Task: estimate the DFT-PBEsol result for IrNiSi₄ in R3̄m, no. 166 (uniaxially strained by +0.8% along [0001]).
Answer: D(E) averaged from about 0.2 eV below to about 0.2 eV above EF 0.219 states/eV per atom, strain energy per atom 0.573 meV atom⁻¹ and axial stress under uniaxial loading (tensile positive) 1.513 GPa